Computed values

r2SCAN gives Ra2P [Pnma] a volume of 52.7 A^3/atom.
r2SCAN+rVV10 predicts that Lu2ZrSb2 [P4/nmm, #129] has a volume of 25.6 A^3/atom.
r2SCAN+rVV10 gives CsTaSeF4 [Ama2, #40] a volume of 22.8 A^3/atom.
r2SCAN predicts that Mg2HgZn3 [P63/mmc] has a volume of 17.4 A^3/atom.